wurtzite GaN, B_Ga–Fe_Ga pair, charge 0, spin 5/2, about C1 symmetry, nucleus: N with 3 Ga at 1.95 Å and 1 Fe at 1.96 Å, 1.96 Å from the atom with the most spin
functional: r2SCAN on HSE06 geometries
¹⁴N quadrupole coupling constant e²qQ/h: -0.77 MHz
N↑ − N↓ in the atom's Voronoi cell: 0.194 electrons

In-Ga-O in the amorphous phase (In:Ga at. ratio 1:1), O atom (bonded to 2 In and 1 Ga; to 3 In and 1 Ga without the defect; 2.94 Å from the defect) at interstitial H (charge -1; as a hydroxyl; nearest metals Ga at 2.3 Å, Ga at 2.6 Å, In at 2.6 Å, Ga at 2.7 Å and In at 2.7 Å)
functional: r2SCAN
remark: not checked against measurements; a learned potential made the glass; metals trap two of the electrons, and in HSE06 such forms are almost never as stable as charge +1; includes a lasting rearrangement of the glass; without the cell's charged background, about 0.2 eV higher per unit of positive charge; with the core hole its sign may differ
initial-state O 1s core-level binding energy shift relative to the O average in the defect-free film: -0.28 eV
initial-state O 1s core-level shift (CLS) from the same atom's binding energy in the pristine structure: -0.92 eV

(10-10) face of α-quartz SiO2 carrying 7.6 vicinal silanol groups per nm², etch step (*O)SiF3 + HF(g) + NH3(g) → *OH + NH3(g) + SiF4(g) (HF breaking the last Si-O back bond, with NH3 as the proton's relay; once the site has reacted with 2 HF), 1.31 nm² cell
functional: HSE06-D3(BJ)//r2SCAN+rVV10
remark: not checked against measurements; a better way to the gas may need less
total desorption energy of the two gaseous products: 1.05 eV

In-site-doped In2O3 (Ia-3) with [Ce]/([Ce] + [In]) = 3.12% (9.5×10²⁰ cm⁻³), periodic array of neutral dopants, site beside 6 O, at the undoped r2SCAN lattice, site symmetry 2, no spin-orbit coupling
functional: r2SCAN
remark: not checked against measurements
calculated host bandgap before doping: 1.647 eV

a free-standing (101) film of 8 cation layers cut from polar orthorhombic (Pca21) Hf0.5Zr0.5O2, polar axis c, Hf and Zr in alternate planes, with 1 HF taken up on each face per 37 Å² cell
functional: r2SCAN on r2SCAN+rVV10 geometries
remark: not checked against measurements; includes the effect of the field from its faces' net charge; the bare film is only metastable; it may have no barrier to the lower form; only metastable
[E(slab + n HF) − E(bare slab) − n E(HF)]/n: -2.914 eV

ferroelectric LiNbO3, Er_Nb
functional: DD-RSH-CAM
remark: this charge state isn't settled
shortest Er–O bond length, q = +4: 2.06 Å
Er displacement from the ideal lattice site, charge state +4: 0.40 Å
shortest Er–O bond length, q = +3: 2.08 Å
Er displacement from the ideal lattice site, charge state +3: 0.34 Å
shortest Er–O bond length, q = +2: 2.09 Å
Er displacement from the ideal lattice site, charge state +2: 0.27 Å

non-crystalline In–Ga–Zn oxide with [In]:[Ga]:[Zn] = 2:1:2, O atom (bonded to 1 In, 1 Ga and 1 Zn; to 1 In, 1 Ga and 2 Zn without the defect; 2.84 Å from the defect) at an O vacancy (charge +2; the missing O was bonded to 1 In, 1 Ga and 1 Zn; nearest metals Zn at 2.7 Å, Zn at 2.7 Å, Ga at 2.8 Å, In at 3.1 Å and Ga at 3.6 Å)
functional: r2SCAN
remark: not checked against measurements; a learned potential made the glass; includes a lasting rearrangement of the glass; without the cell's charged background, about 0.2 eV higher per unit of positive charge; with the core hole its sign may differ
initial-state O 1s core-level binding energy shift relative to the O average in the defect-free film: -0.07 eV
initial-state O 1s core-level shift (CLS) from the same atom's binding energy in the pristine structure: 0.14 eV

Re(0001) with 8.6×10¹⁴ F/cm² on its terrace, etch step *ReF4 + *F → ReF5(g) (the Re is an adatom, and takes F from the terrace), 1.05 nm² cell
functional: transition-state theory on rev-vdW-DF2//r2SCAN+rVV10
remark: not checked against measurements; the products lie above the transition state; the reference surface relaxed to a lower form; the surface rearranged as it relaxed
log10(k/s⁻¹) for barrier crossing at 25 °C: 2.8
log10(k/s⁻¹) for barrier crossing at 250 °C: 6.8
log10(k/s⁻¹) for barrier crossing at 600 °C: 8.9

(001) facet of monoclinic-phase HfO2, fluorinated to 7.6 bridging F per nm², surface Hf atom (bonded to 4 O and 2 F, and to N of the adsorbate; 0.9 Å below the adsorbate-free surface's top heavy atom) beside intact adsorbed SiMe3(NMe2), coverage 0.95 per nm²
functional: HSE06 ΔSCF on r2SCAN+rVV10 geometries
remark: its lab check passed, but had no case like this; one of several forms of this termination; the surface is metastable, as it has a lower form; less sure for a transition metal in a compound
Hf 4f7/2 binding energy shift relative to the substrate peak: 0.11 eV

H-covered InN(0001), reaction H* + H* → H2(g) (recombinative desorption) at two neighbouring top atoms (In-H and In-H), H on three top atoms in four, 1.30 nm² cell
functional: RPBE//r2SCAN+rVV10
remark: not checked against measurements; its electronic state is in doubt
reaction energy ΔE before by-product desorption, products adsorbed: 0.47 eV
energy cost of desorbing the gaseous product from the surface: -0.08 eV

alpha-Al2O3 (space group R-3c), C on Al's site next to Zn on Al's site, charge +3, spin 3/2, about C3 symmetry, nucleus: O with 3 Al at 1.86 to 1.94 Å, with the most spin, mean of 3 alike
functional: DD-PBE0 on HSE06 geometries
remark: a state with opposed spins is lower; the ground state is unsure
isotropic ¹⁷O hyperfine constant A_iso: -17.1 MHz
¹⁷O dipolar hyperfine coupling T (A∥ = a_iso + 2T): -41.6 MHz
¹⁷O quadrupole coupling constant: -13.8 MHz
N↑ − N↓ in the atom's Voronoi cell: 0.807 electrons

non-crystalline In–Ga–Zn oxide with [In]:[Ga]:[Zn] = 1:1:2, O atom (bonded to 2 Ga and 1 Zn; 3.19 Å from the defect) at an O vacancy holding one H (charge +1; as H on metal; the missing O was bonded to 2 Ga and 1 Zn; nearest metals Ga at 1.7 Å, Zn at 2.1 Å, Ga at 2.4 Å, Zn at 3.5 Å and Zn at 3.6 Å)
functional: r2SCAN
remark: not checked against measurements; a learned potential made the glass; without the cell's charged background, about 0.2 eV higher per unit of positive charge; with the core hole its sign may differ
initial-state O 1s core-level binding energy shift relative to the O average in the defect-free film: 0.65 eV
initial-state O 1s core-level shift (CLS) from the same atom's binding energy in the pristine structure: 0.12 eV

wurtzite ZnO, Cu_Zn–S_O pair, charge +1, spin 1, about Cs symmetry, nucleus: Zn with 4 O at 1.94 to 2.03 Å, 3.03 Å from the atom with the most spin
functional: HSE06
zinc-67 nuclear quadrupole coupling constant (NQCC): 15.1 MHz
nuclear quadrupole coupling asymmetry η: 0.29
N↑ − N↓ in the atom's Voronoi cell: 0.004 electrons
PAW-sphere s spin population of the atom: -0.002 electrons
integrated d spin density inside the atomic PAW sphere: 0.005 electrons

single Zn adatom at a triangular-microfacet step edge (B step) on the (111) face of Pd
functional: transition-state theory on PBEsol
remark: the same calculation in r2SCAN+rVV10 missed its lab check on barriers; the program warned about an electronic state
jump rate per path over the step edge to the lower terrace at 25 °C: 31000 s⁻¹
jump rate per path over the step edge to the lower terrace at 100 °C: 1.2e+06 s⁻¹
jump rate per path over the step edge to the lower terrace at 250 °C: 8.1e+07 s⁻¹
jump rate per path over the step edge to the lower terrace at 400 °C: 8.3e+08 s⁻¹

surface reaction TaCl5* → TaCl4* + Cl* on silicon-terminated TaSi2(10-12) precovered with 6.5 CH3/nm², 1.53 nm² cell
functional: harmonic transition-state theory on r2SCAN+rVV10//rev-vdW-DF2
remark: the same calculation in rev-vdW-DF2 missed its lab check on clean surfaces' barriers; the surface itself rearranges; the layer rearranges into a higher form than its reference, and a lower one may exist; getting through the layer probably has a higher barrier; no saddle, and the path may rise further; may be too fast, as any rise to the separated fragments isn't counted
log10(k_f/s⁻¹) at 200 °C: 2.6
log10(k_f/s⁻¹) at 300 °C: 3.8
log10(k_f/s⁻¹) at 400 °C: 4.7
log10 of the reactive uptake coefficient at 300 °C, excluding site blocking by the layer: -6.4

the aqueous oxidation of the Si-Si bond of SiH3-SiH3 (a cluster model of silicon) by HO2⁻, no further explicit waters, etchant at 1 mol/L, multistep oxidation
functional: LC-ωPBE-D3(BJ)/SMD//B3LYP-D4
remark: this method missed its lab check; with so few waters the separated reactants lie too high, so the etchant seems too reactive
Gibbs energy ΔG of the post-reactive complex relative to the reactants at infinite separation (25 °C): -510.1 kJ mol⁻¹

In-Ga-O in the amorphous phase (In:Ga at. ratio 2:1), O atom (bonded to 1 In and 2 Ga; 2.74 Å from the defect) at interstitial H (charge -1; as a hydroxyl; nearest metals In at 2.5 Å, Ga at 2.6 Å, In at 2.6 Å, In at 2.7 Å and In at 3.3 Å)
functional: HSE06 on r2SCAN geometries
remark: such values missed their lab check; a learned potential made the glass; metals trap two of the electrons, and in HSE06 such forms are almost never as stable as charge +1
NQCC C_Q for ¹⁷O: 5.91 MHz

HF-modified (1.7 nm⁻²) reconstructed a-Si3N4 surface with NH2 and NH, recoil ejection of Si(NH2)2 from the surface, kick along the outward normal to the group Si(NH2)2 as a whole, which has 2 Si-N bonds to the surface and whose Si lies 1.98 Å below the highest atom, 1.16 nm² cell at 0 K, one trajectory after a recoil of 13.83 eV
functional: r2SCAN molecular dynamics
remark: a learned potential made the glass
PE gain (t = 8.11 fs): 2.16 eV
PE gain (t = 16.86 fs): 5.16 eV
PE gain (t = 28.86 fs): 8.21 eV
PE gain (t = 48.36 fs): 11.32 eV
PE gain (t = 78.3 fs): 10.04 eV
PE gain (t = 114.73 fs): 10.87 eV

the reaction Al(CH3)2Cl* → Al(CH3)Cl* + CH3* on Al/Co-terminated CoAl(110) precovered with 6.6 CH3 per nm², 0.91 nm² cell
functional: harmonic transition-state theory on r2SCAN+rVV10//rev-vdW-DF2
remark: the same calculation in rev-vdW-DF2 missed its lab check on clean surfaces' barriers; the barrier may be too high, as the path starts above the reactants' lowest state; the saddle has no imaginary mode on a rigid slab; the energy of spin polarization is rev-vdW-DF2's; the slab's lower magnetic state isn't used; may be too fast, as any rise to the separated fragments isn't counted
log10 of the reactive uptake coefficient at 300 °C, excluding site blocking by the layer: -7.7

TiTaN2 (space group #141), V_N-mediated Sb_N diffusion, an ordered alloy
functional: optB86b-vdW on r2SCAN geometries
remark: not checked against measurements; activation energies built on it missed their lab check
barrier to long-range 3D migration: 2.80 eV
energy of the highest solute–vacancy exchange transition state above the lowest-energy solute–vacancy pair: 1.66 eV

hydroxylated MgO(111), with 13.1 bridging OH per nm², recoil ejection of Mg from the surface, kick along the outward normal to the Mg atom, which has 6 Mg-O bonds to the surface and lies 2.02 Å below the highest atom, 0.91 nm² cell at 0 K
functional: r2SCAN molecular dynamics
remark: not checked against measurements; it probably comes clear as an ion, and the cost of making it neutral is counted; it probably has to squeeze past another atom
recoil energy at the ejection threshold: 21.5 eV
threshold recoil energy normalized to the frozen-atom removal energy: 1.77

elementary step RhCl(PF3)2* → Rh(PF3)2* + Cl* on Cl-covered Rh(211) with 5.6 preadsorbed Cl atoms per nm², 1.78 nm² cell
functional: rev-vdW-DF2
remark: the saddle has no imaginary mode on a rigid slab
Rh–Cl distance in the transition state, breaking bond: 3.34 Å
net Bader charge of the adsorbate at the transition state: -0.32 e
ZPE(TS) − ZPE(reactant state): 0.00 eV

HfSiO4 (space group #141), Y_Hf–V_O pair, charge 0, spin 1/2, about Cs symmetry, nucleus: O with 1 Si at 1.63 Å and 2 Hf at 2.11 to 2.31 Å, 3.29 Å from the atom with the most spin, mean of 2 alike
functional: DD-PBE0 on HSE06 geometries
remark: this charge is never the stable one; the sign means little, as η is near 1
¹⁷O quadrupole coupling constant: -3.01 MHz

F-containing Ge_3≡Ge dangling-bond site near the nitrided GeO2/Ge(001) interface, 0.9 Å into the Ge from interface 2
functional: r2SCAN
remark: one site in one model; one charge is only metastable; a lower structure may be missing; the defect moves or rebonds away from this site; the same calculation in HSE06 missed its lab check
ε(0/-1) − E_VBM, Ge: 2.35 eV

Si (space group #227), Si-site As at a perfect (undissociated) screw dislocation, Burgers vector 1/2⟨110⟩, line along ⟨110⟩, core structure: glide set, reconstructed with a double period, one defect per 15.4 Å of line
functional: r2SCAN
nearest-neighbour distance of As in the bulk, charge state +1: 2.42 Å
Löwdin partial charge of As in the bulk for the +1 charge state: 0.04 e

the gas-phase dissociative electron attachment e⁻ + CoCp(NMe3) → Co(NMe3)⁻ (as loosely held pieces) + Cp
functional: r2SCAN-D4//ωB97X-D3(BJ)
remark: not checked against measurements
thermochemical onset at 0 K: 3.36 eV

the first intermediate in the aqueous cleavage of the Si-N bond of SiF3-N(SiH3)2 (a cluster model of silicon nitride) by F⁻, 4 further explicit waters, etchant at 1 mol/L, associative path; at this point: adduct
functional: ωB97M-V/SMD//B3LYP-D4
WBI(Si–N_leaving): 0.75
IAO atomic charge at the Si centre: 1.99 e
partial charge on the leaving nitrogen from intrinsic atomic orbital analysis: -1.33 e

elementary step HCN* → CN* + H* at the Al/Ru-terminated (110) surface of RuAl
functional: RPBE//rev-vdW-DF2
remark: not checked against measurements
reaction energy with each species adsorbed separately: 0.11 eV

a shorted capacitor of polar (Pca21) HfO2 (001) between Mo(110) electrodes, 8 cation planes thick, bcc Mo strained to fit the film, abrupt single-domain model, polarization counted from cubic fluorite, with 1/2 N added for each outermost cation at its top interface, polarized toward the top interface, at the interface that the polarization points away from
functional: r2SCAN+rVV10
remark: not checked against measurements
surface density of contacts between the film's O and the electrode's Mo: 19.1 per nm²
d_min(O_film–Mo_electrode): 2.07 Å
average O(film)–Mo(electrode) contact distance: 2.19 Å
surface density of contacts between the film's Hf and the electrode's Mo: 28.0 per nm²
d_min(Hf_film–Mo_electrode): 2.93 Å
average Hf(film)–Mo(electrode) contact distance: 3.42 Å

the reaction H2O* → OH* + H* on Ir(111) precovered with 1.9 hfac per nm², 1.61 nm² cell, hfac: hexafluoroacetylacetonate
functional: harmonic transition-state theory on r2SCAN+rVV10//rev-vdW-DF2
remark: the same calculation in rev-vdW-DF2 missed its lab check on clean surfaces' barriers; the layer rearranges into a higher form than its reference, and a lower one may exist
log10(k_f/s⁻¹) at 200 °C: 2.3
log10(k_f/s⁻¹) at 300 °C: 4.2
log10(k_f/s⁻¹) at 400 °C: 5.5
base-10 logarithm of the per-site reverse rate constant in s⁻¹ at 300 °C and unit coverages: 7.9

self-supporting (101)-cut sheet of tetragonal anatase (I41/amd) TiO2 made up of 6 layers of cations, 2×1 cell, bare, doped with 1 Sr for Ti and 1 O vacancy per 39 Å² cell, dopants in the second cation layer
functional: LDA on r2SCAN+rVV10 geometries
remark: not checked against measurements
solution energy (taking up rock-salt SrO and giving off rutile TiO2): 1.046 eV per Sr
ΔE_vac(doped) − ΔE_vac(undoped) with ΔE_vac taken as dopant-side face minus far face: 0.26 eV

NbN (space group #187), La_Nb
functional: r2SCAN
remark: not checked against measurements
heat of solution of lanthanum (references: bulk La and bulk Nb): 4.10 eV